| formula | space group | case | method | remark | result |
|---|---|---|---|---|---|
| Zn15In2P12 | F222, no. 22 | - | Boltzmann equation in r2SCAN | - | mean phonon Γ/ω at 300 K (r2SCAN BTE) 9.70 % |
| MgBeMn2Al4Mo3O16 | P3m1, no. 156 | temperature: 300 | r2SCAN meta-GGA | without scattering by spins | lattice thermal conductivity along the most conductive direction at 300 K (BTE, r2SCAN) 13.11 W m-1 K-1; lattice contribution to the thermal conductivity at 300 K (directional average, single isotope per element, r2SCAN + BTE) 11.57 W m-1 K-1; κL along a at 300 K (BTE, r2SCAN) 13.11 W m-1 K-1; lattice contribution to the thermal conductivity along b at 300 K (Boltzmann transport, r2SCAN meta-GGA) 13.11 W m-1 K-1; c-axis lattice thermal conductivity at 300 K from the Boltzmann transport equation with r2SCAN 8.00 W m-1 K-1 |
| Cs2PdSe16 | P-4b2 | temperature: 300 | r2SCAN+rVV10 | - | c-axis lattice thermal conductivity at 300 K from the Boltzmann transport equation with r2SCAN 0.23 W m-1 K-1 |
| V2BrClF4 | P2_1/m, no. 11 | - | r2SCAN+U+rVV10 | - | magnetic moment per atom 0.00 μ_B/atom |